Computed values

With r2SCAN with semicore states, we obtain for an In atom (bonded to 4 O at 2.03 to 2.08 Å) in amorphous InGaZnO4 of low density (4.75 g/cm³) (defect-free, quenched sample 6) (remark: such values missed their lab check, which had only other elements; a learned potential made the glass; the sign means little, as η is near 1) a quadrupole coupling constant C_Q of ¹¹⁵In of -108 MHz.